Simulation summary

PET-OMAD-S+D3(BJ) (machine-learned potential) predicts that BaYAgTe3 (Cmcm) has an E_f of -1.26 eV/atom. DFT (r2SCAN) predicts that Pb7SSe5Te (R3m) has an E_f of -0.65 eV/atom. RPA@r2SCAN gives HfLi3CuZn (R3m, no. 160) an E_f of 0.10 eV/atom. r2SCAN-L gives PbPtS3Te (P3m1, no. 156) (remark: doubtful: it includes the strain energy of another functional's geometry) an E_f of -0.21 eV/atom. hybrid DFT (HSE06) gives HfNbN2 (Pmma) an E_f of -1.45 eV/atom. DFT (r2SCAN) predicts that ZnP2 (zinc diphosphide) (Pna21, no. 33) has an E_f of -0.33 eV/atom. As measured, ZnP2 (tetragonal, P41212) has a formation enthalpy of -101.7 kJ/mol, or -0.3513 eV/atom (298 K). PET-OMAD-S (machine-learned potential) gives TaMoSi2As2 (P4mm, no. 99) an E_f of -0.48 eV/atom. DFT-PBEsol predicts that SrRhZn (Imma) has an E_f of -0.32 eV/atom.